Crystal, Space group, System, Functional, Remark, Result
Ag2H2P2O7, Fddd, -, r2SCAN meta-GGA, -, field gradient Vzz (Ag) 3.66 ×10²¹ V/m²; field gradient's asymmetry (Ag) 0.95; field gradient Vzz (P) 4.89 ×10²¹ V/m²; field gradient's asymmetry (P) 0.47
cubic perovskite CsHgF3, Pm-3m, -, HSE06 hybrid DFT, -, calculated band gap 2.43 eV
monoclinic RbNa2C2O6, "C2/m, #12", -, r2SCAN meta-GGA, -, net moment 0.09 μB/atom
orthorhombic copper(II) fluoride, "Cmmm, #65", -, HSE06 hybrid DFT, -, calculated least direct gap 4.70 eV
monoclinic TlCsI4, "P2_1/c, #14", -, r2SCAN+rVV10 shifted to the HSE06 gap, -, refractive index at long wavelengths 2.18; electronic permittivity 4.75; refractive index at 589 nm 2.56; birefringence at long wavelengths 0.066; birefringence at 589 nm 0.248; onset of direct absorption at 1 per μm 2.14 eV
Hf2AuZn2, P4/mbm, -, r2SCAN meta-GGA, -, absorption of a small sphere in water (400 to 700 nm) 15 μm²/μm³; absorption of a small sphere in water (700 to 1350 nm) 6.0 μm²/μm³
monoclinic InFeAc2O6, "C2/m, #12", -, r2SCAN+U shifted to the HSE06 gap, -, onset of direct absorption at 1 per μm 3.88 eV; calculated onset above band gap 0.42 eV; onset of direct absorption at 10 per μm 4.57 eV; direct absorption at 589 nm 0.00 per μm; efficiency of an ideal solar cell 0.5 μm thick by direct absorption 0.2 %
tetragonal Th2AcGeN5, "I4/mcm, #140", -, r2SCAN meta-GGA, -, nearest neighbours (Ge–N) 1.87 Å; nearest neighbours (Th–N) 2.35 Å; nearest neighbours (Ac–N) 2.87 Å
trigonal ordered CoSe0.5S1.5, "P-3m1, #164", -, r2SCAN+rVV10, -, interband ε2 (3 eV) 13; interband ε2 (5 eV) 6.2
tetragonal FeKCl2F, "P4/mmm, #123", -, r2SCAN+U, -, field gradient Vzz (Cl) 9.41 ×10²¹ V/m²; field gradient's asymmetry (Cl) 0.09; quadrupole coupling size (Cl) 18.6 MHz; highest NQR line (Cl) 9.31 MHz; field gradient Vzz (F) 10.4 ×10²¹ V/m²; field gradient's asymmetry (F) 0.00
RaPb3Br8, Pm-3m, -, r2SCAN shifted to the HSE06 gap + spin-orbit coupling, -, refractive index at long wavelengths 2.19; electronic permittivity 4.79; refractive index at 589 nm 2.32; Abbe number 11; onset of direct absorption at 1 per μm 3.13 eV; calculated onset above band gap 0.08 eV
orthorhombic VIn3O7, "Cmcm, #63", -, r2SCAN shifted to the HSE06 gap, -, onset of direct absorption at 1 per μm 3.03 eV; calculated onset above band gap 0.37 eV; onset of direct absorption at 10 per μm 3.27 eV; direct absorption at 589 nm 0.00 per μm; efficiency of an ideal solar cell 0.5 μm thick by direct absorption 4.0 %
hexagonal Cs7O, "P-6m2, #187", -, r2SCAN meta-GGA, "metallic, and in good metals electrons carry most of the heat", bulk over shear modulus 2.49; longitudinal sound speed 1.21 km/s; transverse sound speed 0.62 km/s; mean sound speed 0.69 km/s; Debye temperature 45 K; minimum lattice thermal conductivity 0.07 W/(m K)
orthorhombic In4Rh2CaSr, "Amm2, #38", -, r2SCAN meta-GGA, -, states at the Fermi level 0.46 per eV per atom
monoclinic Ti4Ca4O11, "Pm, #6", -, r2SCAN meta-GGA, -, Curie Weiss temperature -56 K
monoclinic C2H4N4O2S2, "P2_1/c, #14", -, r2SCAN+rVV10, -, electron mass (at 7° from a) 4.5 m_e; electron mass (at 7° from the normal to the ab plane) 10 m_e; electron mass (along b) 26 m_e
Sr4SnBiO, Cmcm, -, r2SCAN+rVV10, -, "electrons per atom (filled shells, Sn 5s) 1.7; band centre from the Fermi level (filled shells, Sn 5s) -6.36 eV; electrons per atom (filled shells, Sn 5p) 4.1; band centre from the Fermi level (filled shells, Sn 5p) -0.68 eV; electrons per atom (filled shells, Bi 6s) 1.8; band centre from the Fermi level (filled shells, Bi 6s) -9.91 eV"
monoclinic ordered In0.125Al0.875N, "Cm, #8", -, r2SCAN meta-GGA, -, distance to the next valence band 0.00 eV
rhombohedral PuFeLi2O6, "R3, #146", -, r2SCAN+U shifted to the HSE06 gap, -, refractive index at 589 nm (across c) 2.80; refractive index at 589 nm (along c) 2.88
Li8Nd7Ge10, Cmmm, -, r2SCAN meta-GGA, -, interband ε2 (3 eV) 14; interband ε2 (5 eV) 9.2
monoclinic NpCaNa2Te4, "P2/m, #10", -, HSE06 hybrid DFT, -, calculated least direct gap 1.35 eV
Na3HPo, Pm-3m, -, r2SCAN meta-GGA, -, "electrons per atom (filled shells, H 1s) 1.6; band centre from the valence band top (filled shells, H 1s) -2.26 eV; electrons per atom (filled shells, Po 6p) 5.3; band centre from the valence band top (filled shells, Po 6p) -0.96 eV"
orthorhombic RbCuSb2Se4·H2O, "Pnma, #62", -, r2SCAN meta-GGA, -, electron density of states mass 0.26 m_e; effective density of conduction states at 300 K 3.3e+18 per cm³; distance to the next conduction band 0.27 eV; hole mass 1.1 m_e; hole density of states mass 1.5 m_e; effective density of valence states at 300 K 4.5e+19 per cm³
ScRu3Al2, Cmmm, -, r2SCAN meta-GGA, -, states at the Fermi level per eV per atom of its element (Sc 3d) 0.27; states at the Fermi level per eV per atom of its element (Ru 4d) 1.29; states at the Fermi level per eV per atom of its element (Al 3p) 0.23
Ca3Zn9Al2, Immm, -, r2SCAN meta-GGA, -, elastic constant (C44) 40.5 GPa; elastic constant (C55) 35.3 GPa; elastic constant (C66) 48.6 GPa
cubic Sn2NiLa6, "Fm-3m, #225", -, r2SCAN meta-GGA, -, field gradient Vzz (La) 11.6 ×10²¹ V/m²; field gradient's asymmetry (La) 0.00; quadrupole coupling size (La) 57.7 MHz; highest NQR line (La) 12.4 MHz; field gradient Vzz (Ni) 0.00 ×10²¹ V/m²; field gradient Vzz (Sn) 0.00 ×10²¹ V/m²
C13H22O4, P-1, -, r2SCAN+rVV10, -, energy above hull 135 meV/atom; cohesive energy 4.49 eV/atom; density 1.30 g/cm³
tetragonal HgCs2SeBr6, "I4/mmm, #139", -, r2SCAN+rVV10, -, mean Bader charge (Cs) 0.88 e; mean Bader charge (Hg) 0.62 e; mean Bader charge (Se) 0.42 e; mean Bader charge (Br) -0.47 e
Y2Fe2Si2B, C2/m, -, r2SCAN meta-GGA, -, elastic constant (C46) -8.2 GPa
tetragonal Ir2Ca2GeSi, "P4mm, #99", 193Ir Mössbauer effect, r2SCAN meta-GGA, -, isomer shift against Ir metal (Ir) -0.21 mm/s
tetragonal In12MgLa3, "P4/mmm, #123", -, r2SCAN meta-GGA, -, interband ε2 (3 eV) 8.3; interband ε2 (5 eV) 5.5
γ-eucryptite (AlLiSiO4), -, -, r2SCAN + spin-orbit coupling, -, valence spin splitting 0.00 meV; conduction spin splitting 0.00 meV